Simulation summary

1. a-Si3N4 slab terminated by NH2 (4.3 nm⁻²) and NH (4.3 nm⁻²), reaction N-H* + WCl5 → N-WCl4* + HCl, 1.16 nm² cell: r2SCAN+rVV10 (remark: this method missed its lab check on barriers; its edge-sharing tetrahedra may be unusually reactive; one patch of a glass that a learned potential made; other bonds change too; the slab has a lower form) transition-state energy (relative to the separated reactants) -1.44 eV
2. hydrogenated amorphous silicon carbonitride (a-SiCN:H, 39 at.% H, Si36N22C28H54 cell), reaction Si-CH3 + HBr → Si-Br + CH4 of one molecule with one Si-CH3 bond, lowest found in a search over such bonds: PBE0-D3(BJ) on r2SCAN+rVV10 geometries (remark: barely checked against measurements; the glass is a bond-switching model; probably about 0.2 eV too low, to judge by coupled cluster on molecules; a higher saddle may lie on the way) transition-state energy (relative to the free gas and the empty glass) 0.47 eV
3. hydroxylated monoclinic ZrO2(-111) facet bearing 4.5 bridging OH groups per square nanometer, reaction [C5H13O2Si]* + HfCl4 → Cl* + [C5H13O2Si]HfCl3* at a full inhibitor layer of trimethoxy(propyl)silane (bound by Si(nPr)(OMe)3 + H* → SiC5H13O2* + CH4O; 2.3 per nm²), 1.33 nm² cell: HSE06-D3(BJ)//r2SCAN+rVV10 (remark: not checked against measurements; from a constrained structure, not a true saddle; the constraint may raise the top) transition-state energy (relative to the separated reactants) 0.49 eV, activation barrier (from the adsorbed state) 1.05 eV
4. a-TiO2 (4.1 OH/nm²), reaction O-H* + MoCl5 → O-MoCl4* + HCl at a full inhibitor layer of acetylacetone (enol) (bound by Hacac + OH* → C5H7O2* + H2O; 2.0 per nm²), less one molecule per cell,, 1.46 nm² cell: rev-vdW-DF2//r2SCAN+rVV10 (remark: not checked against measurements; one patch of a glass that a learned potential made) transition-state energy (relative to the separated reactants) -0.82 eV, activation barrier (from the adsorbed state) 0.19 eV, shift of the transition-state energy by the inhibitor (inhibited less uninhibited surface, each at its best site) -0.11 eV, reaction energy (from the separated reactants to the adsorbed products) -1.18 eV, reaction energy (from the separated reactants to the separated products) -0.72 eV
5. clean platinum (111) surface, reaction MoO2Cl2 → MoO2Cl* + Cl* at a full inhibitor layer of (dimethylamino)trimethylsilane (bound by SiMe3(NMe2) → SiC5H14N* + ½ H2; 1.8 per nm²), less one molecule per cell,, 1.67 nm² cell: rev-vdW-DF2//r2SCAN+rVV10 (remark: not checked against measurements; an unconfirmed saddle) transition-state energy (relative to the separated reactants) -1.58 eV, shift of the transition-state energy by the inhibitor (inhibited less uninhibited surface, each at its best site) -0.49 eV
6. clean tungsten (110) surface, reaction SiH3(NiPr2) → SiH3* + NiPr2* (SiH3(NiPr2) = (diisopropylamino)silane) at a full inhibitor layer of butanethiol (bound by BuSH → C4H9* + S* + ½ H2; 2.7 per nm²), 1.48 nm² cell: rev-vdW-DF2//r2SCAN+rVV10 (remark: not checked against measurements; an unconfirmed saddle; the inhibitors move aside, over an unknown barrier) transition-state energy (relative to the separated reactants) 0.47 eV, activation barrier (from the adsorbed state) 1.66 eV, shift of the transition-state energy by the inhibitor (inhibited less uninhibited surface, each at its best site) 3.08 eV
7. vitreous SiO2, reaction Si-O + HF → Si-F + H-O of one molecule with one Si-O bond, at one 1.65 Å bond picked for a low product, with the attacked Si bonded to 4 O, and the leaving O to 2 Si at an angle of 157° to the bond: PBE0-D3(BJ) on r2SCAN+rVV10 geometries (remark: barely checked against measurements; a learned potential made the glass; probably about 0.2 eV too low, to judge by coupled cluster on molecules) transition-state energy (relative to the free gas and the empty glass) 0.74 eV, activation barrier (from the molecule's lowest state beside the bond) 0.87 eV
8. clean copper (111) surface, reaction Hf(NMe2)4 → Hf(NMe2)3* + NMe2* (Hf(NMe2)4 = tetrakis(dimethylamido)hafnium) at a full inhibitor layer of iodoethane (bound by EtI → C2H5* + I*; 2.7 per nm²), 1.48 nm² cell: r2SCAN+rVV10 (remark: not checked against measurements; an unconfirmed saddle; the inhibitors move aside, over an unknown barrier) transition-state energy (relative to the separated reactants) 0.86 eV, activation barrier (from the adsorbed state) 1.61 eV
9. clean cobalt (0001) surface, reaction Ru(EtCp)2 → C14H17Ru* + H* (by C-H scission; Ru(EtCp)2 = bis(ethylcyclopentadienyl)ruthenium) at a full inhibitor layer of 3-hexyne (bound by hexyne → C6H9* + ½ H2; 3.4 per nm²), 1.47 nm² cell: optB88-vdW//r2SCAN+rVV10 (remark: not checked against measurements; a higher saddle may lie on the way; an unconfirmed saddle) transition-state energy (relative to the separated reactants) 1.26 eV, activation barrier (from the adsorbed state) 2.16 eV, shift of the transition-state energy by the inhibitor (inhibited less uninhibited surface, each at its best site) 1.70 eV
10. a-Al2O3 (7.2 OH/nm²), reaction Mo(CO)6 → Mo(CO)5* + CO at a full inhibitor layer of butyl(dimethylamino)dimethylsilane (bound by SiMe2(nBu)(NMe2) + H* → SiC6H15* + C2H7N; 2.7 per nm²), less one molecule per cell,, 1.11 nm² cell: HSE06-D3(BJ)//r2SCAN+rVV10 (remark: not checked against measurements; one patch of a glass that a learned potential made; the reference layer relaxed to a lower form; the slab has a lower form) transition-state energy (relative to the separated reactants) 1.20 eV, activation barrier (from the adsorbed state) 1.75 eV, reaction energy (from the separated reactants to the adsorbed products) 0.20 eV, reaction energy (from the separated reactants to the separated products) 0.37 eV
11. clean ruthenium (0001) surface, reaction RuCp2 → C10H9Ru* + H* (by C-H scission; RuCp2 = bis(cyclopentadienyl)ruthenium) at a full inhibitor layer of butanethiol (bound by BuSH → C4H9S* + ½ H2; 5.7 per nm²), less one molecule per cell,, 1.57 nm² cell: rev-vdW-DF2//r2SCAN+rVV10 (remark: not checked against measurements; an unconfirmed saddle) transition-state energy (relative to the separated reactants) 0.97 eV, activation barrier (from the adsorbed state) 1.41 eV, shift of the transition-state energy by the inhibitor (inhibited less uninhibited surface, each at its best site) 2.69 eV
12. a-HfO2 (6.7 OH/nm²), reaction [CH3O3S]* + HfCp(NMe2)3 → NMe2* + [CH3O3S]Hf(C5H5)(NMe2)2* (HfCp(NMe2)3 = (cyclopentadienyl)tris(dimethylamido)hafnium) at a full inhibitor layer of methanesulfonic acid (bound by MeSO3H + OH* → CH3SO3* + H2O; 4.2 per nm²), 1.19 nm² cell: ωB97M-V//r2SCAN+rVV10 (remark: not checked against measurements; from a constrained structure, not a true saddle; one patch of a glass that a learned potential made) transition-state energy (relative to the separated reactants) 1.09 eV, activation barrier (from the adsorbed state) 1.98 eV
13. organosilica glass (SiCOH) with Si:CH3 = 3:2 (model composition Si27C18O45H54), reaction Si-O + HBr → Si-Br + H-O of one molecule with one Si-O bond, at one 1.62 Å bond picked as typical, with the attacked Si bonded to 3 O and 1 C, and the leaving O to 2 Si at an angle of 150° to the bond: r2SCAN on r2SCAN+rVV10 geometries (remark: barely checked against measurements; the glass is a bond-switching model; probably about 0.2 eV too low, to judge by coupled cluster on molecules) transition-state energy (relative to the free gas and the empty glass) 1.63 eV, activation barrier (from the molecule's lowest state beside the bond) 1.61 eV
14. amorphous WO3 with 4.1 × 10¹⁴ OH/cm² (model of W native oxide), reaction O-H* + Ru(tmm)(CO)3 → O-Ru(CO)3(tmm·H)* (Ru(tmm)(CO)3 = tricarbonyl(trimethylenemethane)ruthenium) at a full inhibitor layer of butylphosphonic acid (bound by BuPO3H2 + OH* → PC4H10O3* + H2O; 1.4 per nm²), less one molecule per cell,, 1.46 nm² cell: HSE06-D3(BJ)//r2SCAN+rVV10 (remark: not checked against measurements; from a constrained structure, not a true saddle; one patch of a glass that a learned potential made) transition-state energy (relative to the separated reactants) -0.06 eV, activation barrier (from the adsorbed state) 0.80 eV, shift of the transition-state energy by the inhibitor (inhibited less uninhibited surface, each at its best site) -0.24 eV
15. bare (100) face of TiN, reaction Ru(EtCp)2 → Ru(EtCp)* + EtCp* (Ru(EtCp)2 = bis(ethylcyclopentadienyl)ruthenium), 1.16 nm² cell: optB88-vdW//r2SCAN+rVV10 (remark: r2SCAN+rVV10 missed its lab check on barriers; a structure isn't fully relaxed) transition-state energy (relative to the separated reactants) 0.94 eV
16. clean molybdenum (110) surface, reaction HfCl4 → HfCl3* + Cl* at a full inhibitor layer of bis(dimethylamino)dimethylsilane (bound by SiMe2(NMe2)2 → SiC6H17N2* + ½ H2; 2.0 per nm²), 1.54 nm² cell: r2SCAN+rVV10 (remark: not checked against measurements; the inhibitors move aside, over an unknown barrier; the top may be a constrained point on the way into the layer) transition-state energy (relative to the separated reactants) 0.08 eV, shift of the transition-state energy by the inhibitor (inhibited less uninhibited surface, each at its best site) 3.26 eV
17. vitreous LaAlO3, reaction La-O + H2O → La-OH + H-O of one molecule with one La-O bond, lowest found in a search over such bonds: rev-vdW-DF2 on r2SCAN+rVV10 geometries (remark: barely checked against measurements; a learned potential made the glass; probably about 0.2 eV too low, to judge by coupled cluster on molecules; the search is unsure in glasses with a metal; the molecule may have easier ways to react; the attacked bond doesn't fully break) transition-state energy (relative to the free gas and the empty glass) -0.69 eV
18. vitreous Ta2O5, reaction Ta-O + H2 → Ta-H + H-O of one molecule with one Ta-O bond, lowest found in a search over such bonds: PBE0-D3(BJ) on r2SCAN+rVV10 geometries (remark: barely checked against measurements; a learned potential made the glass; probably about 0.2 eV too low, to judge by coupled cluster on molecules; the search is unsure in glasses with a metal; reducing the cations instead may be far more favourable; the attacked bond doesn't fully break) transition-state energy (relative to the free gas and the empty glass) 0.65 eV
19. hydrogenated amorphous silicon, with 10% H (modelled as H12Si108), reaction Si-Si + HF → Si-F + H-Si of one molecule with one Si-Si bond, at one 2.37 Å bond picked as typical, with the attacked Si bonded to 4 Si, and the leaving Si to 4 Si at angles of 90°, 96° and 116° to the bond: PBE0-D3(BJ) on r2SCAN+rVV10 geometries (remark: barely checked against measurements; a learned potential made the glass; some cells of the glass have a lower form; probably about 0.2 eV too low, to judge by coupled cluster on molecules; the highest of 2 saddles) transition-state energy (relative to the free gas and the empty glass) 1.45 eV
20. a-SiC:H (42 at.% H, Si40C44H60), reaction Si-C + H2O → Si-OH + H-C of one molecule with one Si-C bond, at one 1.9 Å bond picked as typical, with the attacked Si bonded to 4 C, and the leaving C to 2 H and 2 Si at angles of 106°, 108° and 109° to the bond: PBE0-D3(BJ) on r2SCAN+rVV10 geometries (remark: barely checked against measurements; the glass is a bond-switching model; probably about 0.2 eV too low, to judge by coupled cluster on molecules) transition-state energy (relative to the free gas and the empty glass) 2.92 eV, activation barrier (from the molecule's lowest state beside the bond) 3.13 eV
21. vitreous MgSiO3, reaction Si-O + HF → Si-F + H-O of one molecule with one Si-O bond, lowest found in a search over such bonds: rev-vdW-DF2 on r2SCAN+rVV10 geometries (remark: barely checked against measurements; a learned potential made the glass; probably about 0.2 eV too low, to judge by coupled cluster on molecules; the search is unsure in glasses with a metal; the molecule may have easier ways to react; the attacked bond doesn't fully break) transition-state energy (relative to the free gas and the empty glass) -0.17 eV
22. amorphous Hf2Si2O5N2, reaction Si-O + HF → Si-F + H-O of one molecule with one Si-O bond, at one 1.6 Å bond picked for a low transition state, with the attacked Si bonded to 3 O and 1 N, and the leaving O to 1 Si and 1 Hf at an angle of 137° to the bond: PBE0-D3(BJ) on r2SCAN+rVV10 geometries (remark: barely checked against measurements; a learned potential made the glass; other bonds change too; probably about 0.2 eV too low, to judge by coupled cluster on molecules; the search is unsure in glasses with a metal; the highest of 2 saddles; the attacked bond doesn't fully break) transition-state energy (relative to the free gas and the empty glass) -0.34 eV
23. clean C54-TiSi2(001), reaction [C4H9S]* + MoO2Cl2 → Cl* + [C4H9S]MoO2Cl at a full inhibitor layer of butanethiol (bound by BuSH → C4H9S* + H*; 5.1 per nm²), 1.57 nm² cell: optB88-vdW//r2SCAN+rVV10 (remark: not checked against measurements; from a constrained structure, not a true saddle; the slab has a lower form; the true top may be higher) transition-state energy (relative to the separated reactants) 0.24 eV, activation barrier (from the adsorbed state) 1.00 eV